Co₂Ag₃Ru₃ (space group Amm2); HSE03; magnetic moment 1.15 μB per atom
Mn₅Fe₆Si (space group Immm); r²SCAN; density ρ 7.768 g/cm^3; average distance from each atom to its closest neighbor 2.434 Å; cell length a 3.997 Å; lattice parameter b 5.659 Å; lattice parameter c 12.06 Å; average distance from the Fe site to its 8 nearest neighbors 2.453 Å
YCu₂Sn₂ (space group P4/nmm), biaxially strained by +2% in the (001) plane, cell otherwise fixed; r²SCAN; average distance from each atom to its closest neighbor 2.722 Å; distance from tin to the closest atom in its first coordination shell 2.509 Å; longest center-to-vertex distance in the Sn coordination polyhedron 2.664 Å
CaCu₆As₂ (space group P4/mmm), strained +1.12% in shear between [110] and [001]; GGA-PBEsol; density of states N(E) averaged over approximately EF ± 0.2 eV 0.314 states/eV per atom; E(ε) − E(0) 0.211 meV/atom; shear component of the stress tensor 0.389 GPa
V₂FePt₅ (space group P4̄m2); DFT-LDA (remark: doubtful: it includes the strain energy of another functional's geometry); ΔHf -0.41 eV atom⁻¹
Ca2GdIn9 (space group I4/mmm); GGA-PBEsol; magnetic moment 0.59 μB per atom
C₂H₇N₃O₂ (space group P1̄), pressurized to 3 GPa; r2SCAN+D3(BJ) (remark: doubtful: two programs disagree under rVV10); harmonic average of the effective mass of holes over crystal directions 2.777 m_e
B₂Al₄As₅P (space group P3m1); SevenNet-l3i5 (machine-learned potential); average volume per atom 20.0 Å3/atom
MgGe₂ (space group I4/mmm); PET-MAD-S 1.6 (machine-learned potential); ΔHf 0.16 eV atom⁻¹
V5Au7 (space group C2/m); DFT-LDA; density of states N(E) averaged over approximately EF ± 0.4 eV 1.263 states/eV per atom; DOS spin polarization near EF 11.66 %; maximum atom-resolved spin moment 1.147 Bohr magnetons
Nb2SnTe6 (space group C2/m); rev-vdW-DF2; average volume per atom 26.7 Å3/atom
V₄CrMo (space group Cmmm); HISS; density of states N(E) averaged over approximately EF ± 0.2 eV 0.779 states/eV per atom
Hf₄CoP (space group P4/mcc), -0.75% strain applied along the [001] axis; GGA-PBEsol; density of states N(E) averaged over approximately EF ± 0.4 eV 0.900 states/eV per atom; uniaxial stress (+ tensile, − compressive) -1.407 GPa
C₁₂H₈AgN₅O₃ (space group C2), pressurized to 4.5 GPa; HSE06+D3(BJ); calculated band-gap energy 2.93 eV
Fe₅Co₂Pt₂Ni (space group P4mm), under biaxial strain of -1.2% in the (100) plane; GGA-PBEsol; calculated band-gap energy 0.00 eV
ordered Hf₀.₂₅Zr₀.₇₅CoFeIn (space group P4̄3m); MACE-MPA-0 (machine-learned potential); lowest zone-center optical phonon frequency (negative if imaginary) 90.57 1/cm
IrRh₄ (space group I4/m); r²SCAN; ΔHf -0.01 eV atom⁻¹
V₃Mo₄ (space group I4/mmm); GGA-PBEsol; density of states N(E) averaged over approximately EF ± 0.2 eV 0.604 states/eV per atom
LaIn2BiSe4 (space group P2/m); GGA-PBEsol; average volume per atom 29.1 Å3/atom
SrLa₂TaO₆ (space group R3̄); r²SCAN; ΔHf -3.33 eV atom⁻¹
Ni8As2P (space group C2/m), +1.6% biaxial strain in the (001) plane, other dimensions held; MACE-MPA-0 (machine-learned potential); E(ε) − E(0) 6.854 meV/atom; mean biaxial stress (tension positive) 5.601 GPa
chalcopyrite ZnSiAs2 (space group I-42d), -3.6% biaxial strain in the (110) plane; GW (G0W0 from HSE06); calculated Eg (direct) 1.359 eV; vs measured: unstrained ZnSiAs2 (chalcopyrite, I-42d): smallest direct gap 2.13 eV (298 K)
FeIn₂ (space group Fddd); PET-OMat-S (machine-learned potential) (remark: not the ground state; doubtful: it relaxed to a cell whose proportions differ from the given one's by over 8%); lowest zone-center optical phonon frequency (negative if imaginary) -59.30 1/cm
MnZn₃Te₂Se₂ (space group Cmm2); HSE (remark: not the ground state); calculated band-gap energy 1.78 eV
GaBiV2O8 (space group P-1); GGA-PBEsol; average volume per atom 11.5 Å3/atom
Au7Li (space group I4/mmm); HSE; density of states N(E) averaged over approximately EF ± 0.2 eV 0.252 states/eV per atom; G_Hill 28.08 GPa; VRH-averaged elastic modulus E 78.53 GPa; elastic tensor component C11 154.0 GPa; elastic tensor component C12 117.2 GPa; elastic tensor component C13 116.6 GPa
ordered MgSiSb₀.₅P₀.₅As (space group C2); GGA-PBEsol; average volume per atom 24.1 Å3/atom
Ga₄Al₃PAs₆ (space group R3m), at the lattice parameters of In₄Al₃PAs₆; HSE; calculated Eg (direct) 0.876 eV
ordered AlSb₀.₆As₀.₄ (space group C2); DFT-LDA; ΔHf -0.27 eV atom⁻¹
Ag₇Sn₂ (space group P3̄m1); r²SCAN; density ρ 9.747 g/cm^3; average distance from each atom to its closest neighbor 2.866 Å; cell length a 4.747 Å; lattice parameter c 8.666 Å; average distance from the Sn site to its 8 nearest neighbors 2.907 Å
Ba₂FeNi₃P₈ (space group P4̄m2); SevenNet-l3i5 (machine-learned potential) (remark: without LO-TO splitting); highest phonon wavenumber at q = 0 (without LO–TO splitting) 477 1/cm
HfZr3Si8 (space group P-1); r²SCAN; ΔHf -0.64 eV atom⁻¹